When P-42m AgIn5Se8(001) on Ima2 Sr2In2O5(100) is calculated with r2SCAN+rVV10 with HSE06 band edges, the hole barrier from AgIn₅Se₈ into Sr₂In₂O₅ is -0.578 eV and the electron barrier from Sr₂In₂O₅ into AgIn₅Se₈ is -1.70 eV.
We ran r2SCAN+rVV10 with HSE06 band edges on monolayer MoS2 on Tl(0001) (remark: this method failed a lab check: a barrier's change between two contacts, against spectra) and found that its n-SBH is 0.219 eV and its p-SBH is 1.86 eV.
When P63/mmc K3Bi(0001) on Fm-3m Cs2PtCl6(111) is calculated with r2SCAN+rVV10, the work of separation is 0.580 J/m^2, the closest atomic contact across the interface is 2.85 Å and the interface dipole is -2.50 eV.
We ran r2SCAN+rVV10 on the LiTl(111)/Al₅C₃N(0001) interface and found that its closest atomic contact across the interface is 2.16 Å and its interface dipole is 0.152 eV.
When F-43m AlP(110) on Fm-3m Rb2S(110), fit 2 is calculated with r2SCAN+rVV10 with HSE06 band edges, the hole barrier from AlP into Rb₂S is 0.279 eV and the electron barrier from Rb₂S into AlP is -0.416 eV.
We ran r²SCAN on Co2TaGa in Fm-3m and found that its heat of formation is -0.4 eV per atom.
We ran r2SCAN+rVV10 on the HfN(100)/WC(10-10) interface and found that its work of separation is 3.54 J/m^2, its closest atomic contact across the interface is 2.22 Å and its CPD is -3.29 eV.
When the Sc₂O₃(110)/OsSi(110) interface is calculated with r2SCAN+rVV10, the work of separation is 2.02 J/m^2, the closest atomic contact across the interface is 1.66 Å and the interface dipole is -2.94 eV.
We ran r2SCAN+rVV10 on Pnnm RuAs2(101) on P4/nmm LaOCl(001) and found that its work of separation is 0.374 J/m^2, its closest atomic contact across the interface is 2.59 Å and its interface dipole is 0.536 eV.
When the Au(100)/NbAu₂(11-20) interface is calculated with r2SCAN+rVV10, the work of separation is 3.05 J/m^2, the closest atomic contact across the interface is 2.64 Å and the CPD is 0.0214 eV.
We ran r2SCAN+rVV10 on the Ti₂N(210)/Mg(10-10) interface and found that its work of separation is 2.40 J/m^2, its closest atomic contact across the interface is 2.16 Å and its CPD is 0.476 eV.
We ran r2SCAN+rVV10 on the SrSn₂As₂(0001)/TaRu(101) interface and found that its work of separation is 1.76 J/m^2, its closest atomic contact across the interface is 2.50 Å and its CPD is -0.763 eV.
We ran r2SCAN+rVV10 with HSE06 band edges on ZnSe(110) with a CuCrO₂(01-12) overlayer and found that its hole barrier from CuCrO₂ into ZnSe is -0.0771 eV and its electron barrier from ZnSe into CuCrO₂ is 0.842 eV.
We ran r2SCAN with HSE06 band edges on NiGe on InGaAs2(001) (remark: this method failed a lab check: a barrier's change between two contacts on one III–V crystal; this method failed a lab check: a barrier's change between two nitrides or other such compounds on Si or Ge) and found that its n-SBH is -0.0823 eV and its p-SBH is 0.601 eV.
We ran r2SCAN+rVV10 on Im-3m Fe(100) on Pm-3m HoMg(100) and found that its work of separation is 2.63 J/m^2, its closest atomic contact across the interface is 2.48 Å and its CPD is 0.837 eV.
We ran r2SCAN+rVV10 with HSE06 band edges on CaS(100) with a La₂O₂Te(101) overlayer, coincidence cell 2 and found that its hole barrier from La₂O₂Te into CaS is 1.04 eV and its electron barrier from CaS into La₂O₂Te is 0.264 eV.
We ran r2SCAN+rVV10 with HSE06 band edges on Cu₂HgSiS₄(110) covered by Bi(0001) (remark: this method failed a lab check: a barrier's change between two metals on one substrate) and found that its n-SBH is 0.940 eV and its p-SBH is 0.700 eV.
When the hexagonal MoTe₂(0001)/SrTa₄O₁₁(11-20) interface is calculated with r2SCAN+rVV10, the closest atomic contact across the interface is 3.01 Å.
We ran r2SCAN+rVV10 on the CoPt(101)/Rb₂PtC₂(11-20) interface, coincidence cell 2 and found that its closest atomic contact across the interface is 2.43 Å and its interface dipole is 2.85 eV.
When Fm-3m Pd(100) on I-42m Cu2CdGeTe4(001) is calculated with r2SCAN+rVV10 (remark: this method failed a lab check: work of separation), the work of separation is 2.29 J/m^2.
We ran r2SCAN+rVV10 with HSE06 band edges on KNdTe₂(0001) covered by Ni₂In₃(0001) (remark: this method failed a lab check: a barrier's change between two metals on one substrate; 4f levels left out) and found that its n-SBH is 0.412 eV and its p-SBH is 1.18 eV.
When Zn2SiO4 in Pbca is calculated with HSE06 with spin-orbit coupling where it matters, over all directions, the electron band mass is 0.38 m₀.
We ran r2SCAN+rVV10 on MgAl2Se4 on InSe and found that its E_bind is 11.4 meV/Å², its interlayer distance d is 3.56 Å and its interface dipole is -0.0631 eV.
When CaWN₃ (calcium tungsten nitride) in #12 is calculated with r²SCAN, the heat of formation is -0.8 eV per atom.